Computed values

DFT (LDA) run on VSiC2 (space group #156), (11-20) facet, slab thickness = 7.8 Å (remark: doubtful: it includes the strain energy of another functional's geometry) finished: surface energy per unit area = 2.62 J/m²
DFT (LDA) run on Ag2CuAl (space group #8), (010) facet, slab thickness = 5.9 Å (remark: doubtful: it includes the strain energy of another functional's geometry) finished: surface energy per unit area = 1.65 J/m²